| compound | space group | functional | result |
|---|---|---|---|
| C<sub>3</sub>Nb<sub>2</sub>Ti | C2/m | r²SCAN | stiffness matrix element C<sub>46</sub> 27.8 GPa |
| LaGa2Al | C2/m | r²SCAN | stiffness matrix element C<sub>44</sub> 69.9 GPa; stiffness matrix element C<sub>55</sub> 56.5 GPa; stiffness matrix element C<sub>66</sub> 51.0 GPa; stiffness matrix element C<sub>15</sub> 23.3 GPa; stiffness matrix element C<sub>25</sub> -12.9 GPa; stiffness matrix element C<sub>35</sub> 2.8 GPa |
| Sr2GaAlS5 | Cmc21 | r²SCAN | stiffness matrix element C<sub>11</sub> 134 GPa; stiffness matrix element C<sub>12</sub> 38.1 GPa; stiffness matrix element C<sub>13</sub> 28.2 GPa; stiffness matrix element C<sub>22</sub> 60.0 GPa; stiffness matrix element C<sub>23</sub> 41.8 GPa; stiffness matrix element C<sub>33</sub> 83.9 GPa |
| L12 InZr<sub>3</sub> | - | r²SCAN | stiffness matrix element C<sub>11</sub> 146 GPa; stiffness matrix element C<sub>12</sub> 76.8 GPa; stiffness matrix element C<sub>44</sub> 75.6 GPa |